DFT results

| formula | space group | case | functional | reflectance difference between polarizations at 800 nm [points] |
|---|---|---|---|---|
| PtAlSi | F-43m | - | DFT (r2SCAN) | 0 |
| MgPt2Al4 | R-3m | wavelength: 800, thickness: 10 | DFT (PBEsol) | 1 |